DFT results

r²SCAN gives an O atom (neighbours Ga at 1.86 Å (which has 4 O), Ga at 2.02 Å (5 O), In at 2.24 Å (6 O), In at 2.37 Å (5 O); 3.37 Å from the defect) at an O vacancy (charge 0; the missing O was bonded to 2 Ga and 1 Zn; nearest metals Zn at 1.5 Å, Ga at 1.5 Å, Ga at 2.6 Å, In at 3.3 Å and In at 3.8 Å) in low-density non-crystalline InGaZnO₄ (mass density 5.24 g/cm³) (remark: not checked against measurements; a learned potential made the glass; includes a lasting rearrangement of the glass; with the core hole its sign may differ) an O 1s XPS binding energy shift (initial-state approximation) referenced to the mean of all O sites in the defect-free film of -0.17 eV and an O 1s BE shift (initial state only, same atom, defective minus pristine) of -0.79 eV.

r²SCAN gives Zr5CSb3 (space group P63/mcm) (r2SCAN structure) a product of bulk resistivity and electron mean free path for current along a, with constant mean free path of 34.2 ×10⁻¹⁶ Ω m², a ρλ along the c axis at constant λ of 17.2 ×10⁻¹⁶ Ω m² and a ρ·λ (constant-MFP model, with ρ taken as 3/Tr σ) of 25.7 ×10⁻¹⁶ Ω m².